Computed values

At the detailed balance with unit sticking on rev-vdW-DF2 level, HN(CH₃)₂* on Al-terminated Al₃Ti(110) (remark: this method missed its lab check on binding energies) shows a base-10 logarithm of the desorption rate constant in s⁻¹ at 200 °C of 5.6, a base-10 logarithm of the desorption rate constant in s⁻¹ at 300 °C of 7.5 and a base-10 logarithm of the desorption rate constant in s⁻¹ at 400 °C of 8.8.
At the detailed balance with unit sticking on RPBE//rev-vdW-DF2 level, BH₂N(CH₃)₂* on Mo(110) (remark: the same calculation in rev-vdW-DF2 missed its lab check on binding energies) shows a base-10 logarithm of the desorption rate constant in s⁻¹ at 200 °C of 3.9, a base-10 logarithm of the desorption rate constant in s⁻¹ at 300 °C of 6.4 and a base-10 logarithm of the desorption rate constant in s⁻¹ at 400 °C of 8.1.
According to detailed balance with unit sticking on optB88-vdW//rev-vdW-DF2, cyclo[CH(SiH3)CHCHCHCH] adsorbed on Sc/Si-terminated ScSi(010) (axes c < a < b) (remark: the same calculation in rev-vdW-DF2 missed its lab check on binding energies; the program warned about an electronic state) has a base-10 logarithm of the desorption rate constant in s⁻¹ at 200 °C of -5.7, a base-10 logarithm of the desorption rate constant in s⁻¹ at 300 °C of -1.6 and a base-10 logarithm of the desorption rate constant in s⁻¹ at 400 °C of 1.3.
According to detailed balance with unit sticking on optB88-vdW//rev-vdW-DF2, SiCl₄* on Ni/Si-terminated NiSi(111) (remark: the same calculation in rev-vdW-DF2 missed its lab check on binding energies) has a base-10 logarithm of the desorption rate constant in s⁻¹ at 200 °C of 10.8, a base-10 logarithm of the desorption rate constant in s⁻¹ at 300 °C of 11.5 and a base-10 logarithm of the desorption rate constant in s⁻¹ at 400 °C of 12.0.
At the detailed balance with unit sticking on RPBE//rev-vdW-DF2 level, adsorbed Al(N(CH₃)₂)Br₂ on the Al-terminated (110) facet of Al₃Ta (remark: the same calculation in rev-vdW-DF2 missed its lab check on binding energies) shows a base-10 logarithm of the desorption rate constant in s⁻¹ at 200 °C of 2.8, a base-10 logarithm of the desorption rate constant in s⁻¹ at 300 °C of 5.5 and a base-10 logarithm of the desorption rate constant in s⁻¹ at 400 °C of 7.4.
According to detailed balance with unit sticking on RPBE//rev-vdW-DF2, NbI₅* on Si-terminated NbSi₂(101̄2) (remark: the same calculation in rev-vdW-DF2 missed its lab check on binding energies; some starts fell apart, so it may be short-lived) has a base-10 logarithm of the desorption rate constant in s⁻¹ at 200 °C of 2.8, a base-10 logarithm of the desorption rate constant in s⁻¹ at 300 °C of 5.4 and a base-10 logarithm of the desorption rate constant in s⁻¹ at 400 °C of 7.2.
According to detailed balance with unit sticking on rev-vdW-DF2, Si-terminated TaSi₂(101̄2) with an adsorbed I atom (remark: this method missed its lab check on binding energies; the surface itself rearranges) has a base-10 logarithm of the desorption rate constant in s⁻¹ at 200 °C of -14.9, a base-10 logarithm of the desorption rate constant in s⁻¹ at 300 °C of -9.8 and a base-10 logarithm of the desorption rate constant in s⁻¹ at 400 °C of -6.2.
According to detailed balance with unit sticking on RPBE//rev-vdW-DF2, C₆H₆* on Rh(211) (remark: the same calculation in rev-vdW-DF2 missed its lab check on binding energies) has a base-10 logarithm of the desorption rate constant in s⁻¹ at 200 °C of 7.2, a base-10 logarithm of the desorption rate constant in s⁻¹ at 300 °C of 8.9 and a base-10 logarithm of the desorption rate constant in s⁻¹ at 400 °C of 10.1.